PBEsol run on hcp cadmium, shear strain of +1.5% between the [0001] and [11-20] directions finished: mean nearest-neighbour distance = 2.967 angstrom, shortest Cd–neighbor distance in the first coordination shell = 2.967 angstrom, distance from Cd to its farthest first-shell neighbor = 3.251 angstrom
PBEsol run on ScAl3N4 in No. 156, in the GaAl3N4 lattice finished: mean nearest-neighbour distance = 1.882 angstrom, average Sc-site bond length (4 nearest neighbors) = 2.000 angstrom
PBEsol run on InAlSi in F-43m, on the lattice of LiAlSi finished: mean nearest-neighbour distance = 2.554 angstrom, average In-site bond length (4 nearest neighbors) = 2.554 angstrom
PBEsol run on Ga3P2Sb in I-4m2, on the lattice of Ga3As2Sb finished: mean nearest-neighbour distance = 2.491 angstrom, average P-site bond length (4 nearest neighbors) = 2.461 angstrom
PBEsol run on B1 barium selenide, (001) biaxial strain, ε∥ = +1.5%, ε⊥ = 0 finished: mean nearest-neighbour distance = 3.279 angstrom, shortest Se–neighbor distance in the first coordination shell = 3.279 angstrom, distance from Se to its farthest first-shell neighbor = 3.328 angstrom
PBEsol run on SrGaSiH in No. 156, (0001) biaxial strain, ε = +1% (remark: doubtful) finished: mean nearest-neighbour distance = 2.107 angstrom
PBEsol run on copper (Cu), (001) biaxial strain, ε∥ = +1.6%, ε⊥ = 0 finished: mean nearest-neighbour distance = 2.540 angstrom, shortest Cu–neighbor distance in the first coordination shell = 2.540 angstrom, distance from Cu to its farthest first-shell neighbor = 2.560 angstrom
PBEsol run on boron subphosphide (B6P) in No. 166, (0001) biaxial strain, ε∥ = +2.4%, ε⊥ = 0 finished: mean nearest-neighbour distance = 1.791 angstrom, shortest B–neighbor distance in the first coordination shell = 1.757 angstrom, distance from B to its farthest first-shell neighbor = 1.959 angstrom
PBEsol run on Zr2HfCN2 in No. 139, in the Ti2HfCN2 lattice finished: mean nearest-neighbour distance = 2.145 angstrom, average Zr-site bond length (6 nearest neighbors) = 2.182 angstrom
PBEsol run on alpha-lithium aluminate in No. 166, -4.5% strain along [0001], no Poisson relaxation finished: mean nearest-neighbour distance = 1.942 angstrom, shortest Li–neighbor distance in the first coordination shell = 2.048 angstrom, distance from Li to its farthest first-shell neighbor = 2.048 angstrom
r2SCAN run on AuCuIn in F-43m, on the lattice of AuAgIn finished: mean nearest-neighbour distance = 2.785 angstrom, average Cu-site bond length (4 nearest neighbors) = 2.785 angstrom
PBEsol run on indium nitride (InN), (0001) biaxial strain, ε∥ = +3.6%, ε⊥ = 0 finished: mean nearest-neighbour distance = 2.199 angstrom, shortest In–neighbor distance in the first coordination shell = 2.199 angstrom, distance from In to its farthest first-shell neighbor = 2.211 angstrom
PBEsol run on TiTaNb2 in No. 99, in the TiTaMo2 lattice finished: mean nearest-neighbour distance = 2.743 angstrom, average distance from the Nb site to its first coordination shell = 2.860 angstrom
PBEsol run on NiAg2Al in No. 216, in the NiCu2Al lattice finished: mean nearest-neighbour distance = 2.468 angstrom, average Ag-site bond length (8 nearest neighbors) = 2.468 angstrom
PBEsol run on SrSe in Fm-3m, on the lattice of CaSe finished: mean nearest-neighbour distance = 2.938 angstrom, average Sr-site bond length (6 nearest neighbors) = 2.938 angstrom
PBEsol run on Al2PSb in No. 160, in the Al2PAs lattice finished: mean nearest-neighbour distance = 2.374 angstrom, average Sb-site bond length (4 nearest neighbors) = 2.510 angstrom